With r²SCAN, we obtain for Hg4S2SeTe (space group P-4m2) a minimum optical phonon frequency ω_min at the Γ point (imaginary modes negative) of 10.37 cm-1.
With r²SCAN, we obtain for Hg2Ge2P3As (space group C2) a minimum optical phonon frequency ω_min at the Γ point (imaginary modes negative) of 35.12 cm-1.